Calculated properties

We ran r²SCAN+rVV10 on trigonal Hf<sub>4</sub>S<sub>3</sub>Se<sub>3</sub>Te<sub>2</sub> (P3m1) and found that its a is 3.754 Å, its unit cell dimension c is 25.30 Å, its ρ is 7.004 g/cm3 and its mean nearest-neighbor separation is 2.640 Å.